Q: What does PET-OMat-S (machine-learned potential) give for tetragonal Cs₂LiSbI₆ (space group P4/mmm, #123)?
A: The bulk modulus B is 12 GPa.

Task: estimate the DFT-PBEsol result for HfVO4 (space group P21) (spins ferromagnetic).
Answer: cell volume per atom 10 Å3/atom

Q: What does DFT-PBEsol give for Sr2TiRuO6 (space group P4/mmm) (+1.6% biaxial strain in the (001) plane)?
A: The DOS within ~0.2 eV of E_F is 0.390 states/eV per atom, the strain energy per atom is 6.926 meV per atom and the mean in-plane normal stress in the tension-positive convention is 6.001 GPa.

Task: estimate the PBE+D3(BJ) result for monoclinic HfPtS₄ (space group P2/m, #10) (-0.8% axial strain in the [001] direction).
Answer: maximum first-shell bond length around platinum 2.441 angstrom and mean lateral strain ε_lat 0.182 %